{"compound": "TiW2Si2C5", "space_group": "R3m, rhombohedral", "system": "neutral tungsten-on-silicon antisite (site 1 of 2), 40-atom cell", "method": "hybrid DFT (HSE06)", "electronic density of states near the Fermi level (within about 0.4 eV) [states/eV per atom]": 0.261}
{"compound": "rock-salt YS", "space_group": "Fm-3m, cubic", "system": "substitutional selenium impurity at the sulfur site, 25% Se", "method": "hybrid DFT (HSE06)", "electronic density of states near the Fermi level (within about 0.4 eV) [states/eV per atom]": 0.360}